Calculated properties

An O atom (bonded to 1 In, 1 Ga and 2 Zn; 3.11 Å from the defect) at interstitial H (charge -1; as a hydroxyl; nearest metals Ga at 2.2 Å, Zn at 2.4 Å, Ga at 2.4 Å, In at 2.9 Å and Ga at 3.0 Å) in am-InGaZnO₄ was studied in HSE06 on r2SCAN geometries (remark: such values missed their lab check; a learned potential made the glass; metals trap two of the electrons, and in HSE06 such forms are almost never as stable as charge +1; includes a lasting rearrangement of the glass; the sign means little, as η is near 1), where its quadrupole coupling C_Q of ¹⁷O equals -2.66 MHz.